DFT results

monoclinic Sc₃ZrO₆ in P2₁/m, No. 11, neutral point defect Va_Sc (site 1 of 3), vs. pure elements, 40 atoms/cell / HSE06 (remark: doubtful: it includes the strain energy of another functional's geometry) / ΔEf: 3.33 eV
orthorhombic SrAg₂GeS₄ in Pmn2₁, No. 31 / SevenNet-l3i5 (machine-learned potential) / bulk modulus: 43 GPa
trigonal CaAu₂AgAl₂ in P3̄m1, No. 164, (112̄0) surface plane, film thickness 6.6 Å / r2SCAN / E_vac − EF: 4.20 eV
Pt4NiAu in P4/mmm / HSE06 (remark: doubtful) / net magnetic moment μ: 0.32 Bohr magnetons per atom
γ-Ag₃SI, point defect Te_I, 1 of 9 replaced / mTASK / total spin magnetic moment of the cell: 1 Bohr magnetons / largest on-site spin moment: 0.190 Bohr magnetons
Heusler HfCo₂Sn in Fm3̄m, No. 225, point defect Fe_Co, 1 of 16 replaced / PBEsol+DMFT / maximum dynamically screened moment of a d shell in the paramagnetic state: 0.835 Bohr magnetons / largest equal-time local magnetic moment of any d shell: 1.814 Bohr magnetons
MgLaCuP2 in P3m1, (11-20) surface, 6.2 Å film / r2SCAN / computed Eg: 0.71 eV
WTi2O6, (10-10) film, about 13 Å thick (on the ordered crystal's own axes), with V for the outermost Ti / PBEsol / net magnetic moment μ: 0.25 Bohr magnetons per atom
tetragonal Cr₂Mn₃Al in P4/mmm, No. 123, (110) surface plane, film thickness 7.9 Å / PBEsol (remark: doubtful) / density of electronic states g(E) within roughly 0.2 eV on either side of the Fermi level: 0.915 states/eV per atom / degree of spin polarisation around EF: -31.88 % / largest on-site spin moment: 2.628 Bohr magnetons
4Hc-TaSe₂, point defect Sn_Ta (site 1 of 2), 1 of 12 replaced / rVV10 / energy of substitution: 2.99 eV
orthorhombic ZrCuGe in Pnma, No. 62, (001) surface plane, film thickness 7.3 Å / PBEsol / E_vac − EF: 3.54 eV
YO in R-3m, (11-20) surface, 10.7 Å film / r²SCAN+rVV10 / E_vac − EF: 2.76 eV